MoP4 in C2/c, r2SCAN structure, axes a < c < b by r2SCAN+SOC + Boltzmann transport with a constant mean free path (remark: the same calculation in r2SCAN missed its lab check; its Fermi surface is small, so slight doping could change this greatly; a component's sign depends on the scattering that is assumed) → directional mean of the ordinary Hall coefficient for ωcτ ≪ 1 at 295 K (RH < 0 for electrons) -47.4 ×10⁻¹⁰ m³/C
perovskite-phase SrTiO3 with 2 erbium substituted for titanium and 1 oxygen vacancy for every 4 formula units, lowest arrangement found, stress-free, space group Pm, pseudocubic axes a ≤ b ≤ c by DFT-LDA (remark: not checked against measurements) → a-axis lattice constant 3.982 Å, b lattice parameter 3.998 Å, length of lattice vector c 4.148 Å, volume per f.u. 66.03 Å^3, average cation–anion–cation bond angle between linked octahedra 154.2 °, maximum deviation from 90° of the angles between lattice vectors 0.2 °
Al3Zr in Pm-3m by RPBE + defect scattering theory (remark: not checked against measurements) → off-stoichiometry residual resistivity coefficient per at.% Al excess, for Al-rich material with V_Zr vacancies at low defect concentration 12.8 μΩ·cm
the reaction SiHBr* → SiBr* + H* on Si-terminated tetragonal WSi2(112) by rev-vdW-DF2 (remark: the barrier may be too low, as DFT didn't follow the whole path) → length of the breaking Si-H bond in the transition state 2.00 Å, ν_imag of the transition state (magnitude, slab frozen) 398 cm⁻¹, net Bader charge of the adsorbate at the transition state -0.33 e, zero-point energy correction to the forward activation energy -0.06 eV
gas-phase reaction SiCl3(CH2CH2CH3) + Si(NH2)(OSiH3)3 → Si(OSiH3)3(NHSiCl2(CH2CH2CH3)) + HCl, second reactant: a molecular model of an amino group on oxide; surface modeled: silicon oxynitride by transition-state theory with Eckart tunneling on r2SCAN-D4//ωB97X-D3(BJ) (remark: not checked against measurements) → decadic logarithm of the reaction rate constant in cm³ per molecule per second at 100 °C in the high-pressure limit -26.0, decadic logarithm of the reaction rate constant in cm³ per molecule per second at 200 °C in the high-pressure limit -24.4, decadic logarithm of the reaction rate constant in cm³ per molecule per second at 300 °C in the high-pressure limit -23.3, decadic logarithm of the reaction rate constant in cm³ per molecule per second at 400 °C in the high-pressure limit -22.6
bare copper(111), reaction HfCp(NMe2)3 → C11H22HfN3* + H* (by C-H scission; HfCp(NMe2)3 = (cyclopentadienyl)tris(dimethylamido)hafnium) at a full inhibitor layer of 1-octanethiol (bound by OctSH → C8H17S* + ½ H2; 6.1 per nm²), 1.48 nm² cell, gas at 10 Pa by transition-state theory on r2SCAN+rVV10 (remark: not checked against measurements; a structure isn't fully relaxed; a surface atom is drawn up, over an unknown barrier; from a constrained structure, not a true saddle; its electronic state is in doubt; the final products' energy is unknown; with estimated vibrations) → base-10 logarithm of the per-site net rate in s⁻¹ at 150 °C, assuming no competing reactions -57.6, base-10 logarithm of the per-site net rate in s⁻¹ at 250 °C, assuming no competing reactions -47.1, base-10 logarithm of the per-site net rate in s⁻¹ at 350 °C, assuming no competing reactions -39.9
Al(N(CH3)2)F2 adsorbed on Al-terminated γ-TiAl(110) by rev-vdW-DF2 (remark: this method missed its lab check on binding energies) → harmonic-oscillator adsorption free energy at 10 Pa, 200 °C -1.10 eV, harmonic-oscillator adsorption free energy at 10 Pa, 300 °C -0.82 eV, harmonic-oscillator adsorption free energy at 10 Pa, 400 °C -0.53 eV
amorphous HfO2 surface with an OH density of 6.7 nm⁻², reaction C3H7O* + H* → iPrOH at a full inhibitor layer of isopropanol (bound by iPrOH + OH* → C3H7O* + H2O; 5.0 per nm²), 1.19 nm² cell by transition-state theory on ωB97M-V//r2SCAN+rVV10 (remark: r2SCAN+rVV10 missed its lab check on layers' densities and losses; one patch of a glass that a learned potential made; the loss may only thin the layer) → base-10 logarithm of the per-site net rate in s⁻¹ at 150 °C, assuming no competing reactions 4.1, base-10 logarithm of the per-site net rate in s⁻¹ at 250 °C, assuming no competing reactions 6.8, base-10 logarithm of the per-site net rate in s⁻¹ at 350 °C, assuming no competing reactions 8.4, base-10 logarithm of the per-site net rate in s⁻¹ at 450 °C, assuming no competing reactions 9.3
amorphous SiO2 on amorphous InGaZnO4 (model 2), Zn atom (bonded to 1 N at 1.93 Å and 3 O at 1.99 to 2.18 Å; bonded to the added N; 2.1 Å into the amorphous InGaZnO4 from the interface) at N on O's site with added H (charge 0; 0.6 Å into the amorphous InGaZnO4 from the interface) in a stack by r2SCAN ΔSCF on HSE06 geometries (remark: atoms' shifts narrowly missed their lab check; one small model of the interface) → Zn 2p chemical shift from the average binding energy in the bulk-like region of the amorphous InGaZnO4 in the absence of the defect 0.50 eV
Cu adatom on a free-standing 1H-TaS2 monolayer containing a single top-layer S vacancy, at the transition state for passing through by rev-vdW-DF2 → z coordinate relative to the sheet's mid-plane -0.42 Å, Cu Bader charge 0.20 e, Hirshfeld moment on Cu 0.00 Bohr magnetons, total spin moment M_tot 0 Bohr magnetons, minimum Cu–S distance 2.11 Å, minimum Cu–Ta distance 2.55 Å
gas-phase reaction MoO2Cl2(SMe2) → MoO2Cl2 + Me2S by PBE0-D3(BJ) → R(Mo-S_LG) in the reactant, LG = leaving group 2.644 Å, total Mayer-Wiberg bond order to the leaving ligand 0.38, relaxed force constant of the bond that breaks 65 N/m, Bader charge of the leaving ligand in the reactant 0.22 e, electronic dissociation energy with fragments kept at their geometries in the reactant 120 kJ/mol
the gas-phase addition MoOCl3 + CH3OH → Mo(CH3O)(OH)Cl3 by transition-state theory with Eckart tunneling on PW6B95-D3(BJ)//ωB97X-D3(BJ) (remark: not checked against measurements; may be far slower at low pressure) → decadic logarithm of the reaction rate constant in cm³ per molecule per second at 100 °C in the high-pressure limit -23.3, decadic logarithm of the reaction rate constant in cm³ per molecule per second at 200 °C in the high-pressure limit -21.8, decadic logarithm of the reaction rate constant in cm³ per molecule per second at 300 °C in the high-pressure limit -20.6, decadic logarithm of the reaction rate constant in cm³ per molecule per second at 400 °C in the high-pressure limit -19.7
clean Si(111)-2×2 with adatoms, reaction SiH3Cl(g) → SiH3* + Cl* (dissociative adsorption; SiH3 goes to the Si rest atom and Cl to the Si adatom) at an adatom and the nearest rest atom (bare Si and bare Si), 1.54 nm² cell by rev-vdW-DF2//r2SCAN+rVV10 (remark: r2SCAN+rVV10 missed its lab check on barriers) → activation energy from the adsorbed state 0.14 eV, transition state energy ETS referenced to the non-interacting reactants -0.26 eV, ΔE‡_rev 1.70 eV, maximum cumulative rise in energy from any state to a later one on the reaction profile, net of any dips 0.14 eV
CCHO/Mo(321) by optB88-vdW//rev-vdW-DF2 (remark: the same calculation in rev-vdW-DF2 missed its lab check) → E_form (ref. CH4(g), H2O(g), H2(g)) 0.80 eV
wurtzite AlN, diffusion of aluminum-site magnesium via aluminum vacancies, path: the lowest for long-range travel within one plane, charge -4 by HSE (remark: the pair may not be bound; a rival form or path lies close; not checked against measurements) → migration volume (positive if pressure raises the barrier) -2.2 Å^3, ∂Em/∂ε_biax in the (001) plane, tensile strain positive 89 meV/%, minimum strain derivative of the migration barrier over orientations, uniaxial stress along [100] (tensile strain positive) -38 meV/%, largest (most positive) strain coefficient of the migration energy among orientations, under uniaxial tension along [100] 132 meV/%
reaction TiCpCl3* → TiCl3* + (Cp)* on Si-terminated C54-TiSi2(111) precovered with 8.8 Cl per nm², 1.36 nm² cell by harmonic transition-state theory on optB88-vdW//rev-vdW-DF2 (remark: the same calculation in rev-vdW-DF2 missed its lab check on clean surfaces' barriers; the surface itself rearranges; the layer rearranges into a lower form than its reference; counts from the reactant's rearranged layer; the top may be too high, as its layer is in a higher form than the reactant's; the search may have missed a lower arrangement of the layer; may include a further rebuilding of the surface; a lower path may have been missed; only an estimate, as no saddle converged; may be too fast, as any rise to the separated fragments isn't counted) → log10(kf/s⁻¹) at 200 °C -27.2, log10(kf/s⁻¹) at 300 °C -20.1, log10(kf/s⁻¹) at 400 °C -15.0
O-site vacancy in 1:1 In:Ga amorphous oxide (cation atomic ratio), 180-atom sample no. 3 by r²SCAN (remark: a learned potential made the glass; not checked against measurements; the RPA puts such levels lower in energy; corrected for the glass's own relaxation) → +2/0 transition level depth below the conduction band edge, from the global-minimum site of each charge state -0.56 eV
amorphous InGaZnO4 with a low mass density of 5.24 g cm⁻³, Ga atom (neighbours O at 1.82, 1.86 and 1.94 Å; H at 1.62 Å; nearest metal Ga at 2.94 Å; 1.62 Å from the defect) at interstitial H (charge -1; as H on metal; nearest metals Ga at 1.6 Å, Zn at 1.8 Å, Ga at 3.0 Å, Zn at 3.2 Å and Ga at 3.3 Å) by r2SCAN ΔSCF (remark: not checked against measurements; a learned potential made the glass; usually not the lowest form at this charge; without the cell's charged background, about 0.2 eV higher per unit of positive charge) → XPS chemical shift ΔEb of the Ga 2p level relative to its mean in the defect-free film -0.01 eV
Ir(cyclo[CCHCHCHCH])(CO)2 surface species on (211)-oriented iridium by optB88-vdW//rev-vdW-DF2 (remark: the same calculation in rev-vdW-DF2 missed its lab check) → formation energy referenced to solid Ir and gas-phase CH4, H2O and H2 5.46 eV
w-Al0.75Sc0.25N with 6.25% O on the anion sublattice and 2.08% compensating vacancies on the cation sublattice, (0001) film at 0% biaxial strain, one quasi-random Al35Sc12N45O3 cell, single domain by DFT-LDA (remark: not checked against measurements) → elastic stiffness C11 312 GPa, elastic stiffness C12 150 GPa, elastic stiffness C13 127 GPa, elastic stiffness C33 234 GPa, elastic stiffness C44 97 GPa
SiH4 adsorbed on bare TiC(100), coverage 0.82 per nm², intact by r2SCAN+rVV10 (remark: at best metastable, as a reacted form is lower in r2SCAN+rVV10) → deformation energy of the surface 0.22 eV, deformation energy of the adsorbate 2.84 eV, interaction term of the adsorption energy, with adsorbate and surface in their deformed geometries -3.90 eV, adsorption energy contribution from nonlocal vdW correlation -0.26 eV, adsorption ΔZPE 0.05 eV, highest normal-mode wavenumber of the adsorbate in the harmonic approximation 2133 cm⁻¹
isolated neutral Al–Co diatomic system, lowest electronic state found, relative to the separate atoms by scalar-relativistic MP2 (remark: not checked against measurements; far from CCSD(T), as second order isn't enough) → interaction energy ΔE_int at 1.2 Å 16.08 eV, interaction energy ΔE_int at 1.3 Å 8.650 eV, interaction energy ΔE_int at 1.4 Å 3.846 eV, interaction energy ΔE_int at 1.5 Å 0.606 eV, interaction energy ΔE_int at 1.6 Å -1.613 eV
amorphous phase of In-Ga-Zn-O with 1:4:1 cation stoichiometry, O atom (bonded to 3 Ga; 3.89 Å from the defect) at interstitial H (charge -1; as a hydroxyl; nearest metals Ga at 2.4 Å, Ga at 2.5 Å, Ga at 2.9 Å, In at 3.1 Å and Ga at 3.3 Å) by LAK on r2SCAN geometries (remark: such values missed their lab check; a learned potential made the glass; metals trap two of the electrons, and in HSE06 such forms are almost never as stable as charge +1) → ¹⁷O QCC (C_Q) 5.41 MHz
isolated neutral As–In diatomic system, lowest electronic state found, spin-unrestricted by scalar-relativistic r2SCAN → net number of unpaired electrons at 0.3 Å 0.00, net number of unpaired electrons at 0.35 Å 2, net number of unpaired electrons at 0.45 Å 2, net number of unpaired electrons at 0.5 Å 2, net number of unpaired electrons at 0.6 Å 2, net number of unpaired electrons at 0.8 Å 0.00